Computed values

| crystal | case | theory | remark | result |
|---|---|---|---|---|
| (2×1) Ge(001) with H termination everywhere else | band of the wag of BH2 bonded to two Ge (one mode per cell) at the reacting site after the step B2H6(g) → BH3* + BH3(g) (at the two atoms of one dimer (bare Ge and bare Ge)), in-plane cell area of 2.6 nm² | r²SCAN+rVV10 | not checked against measurements; the product may have lower forms | absolute IR intensity A per cell (E-field perpendicular to the surface) 2.8 km/mol |
| hydroxylated monoclinic HfO2(001), with 7.6 bridging OH per nm², then modified (added HF: 5.7 per nm²) | recoil ejection of HfF from the surface, kick along the outward normal to the group HfF as a whole, which has 5 Hf-O and 1 Hf-F bonds to the surface and whose Hf lies 1.93 Å below the highest atom, 1.06 nm² cell at 0 K | r2SCAN | not checked against measurements | single-point removal energy of neutral HfF with no geometry optimization 20.89 eV |
| AlH₂* + CuI* → AlH₂I* + Cu* over Al/Cu-terminated η2-CuAl(001), axes labelled so that b < c < a | - | rev-vdW-DF2 | this method missed its lab check; the saddle is only one stage's, and another may be higher; DFT didn't follow the whole path | ΔE‡ from the separately adsorbed reactants 0.50 eV |
| PtSSe/SnS₂ heterobilayer (top/bottom) in AbC/BaC stacking, upper layer S-Pt-Se bottom to top | stacking notation starts at the bottom, capitals mark anions, common in-plane lattice imposed on the layers | HSE06-D3(BJ) on r²SCAN+rVV10 geometries | not checked against measurements | electrostatic potential jump from the vacuum below to the vacuum above 608.9 mV |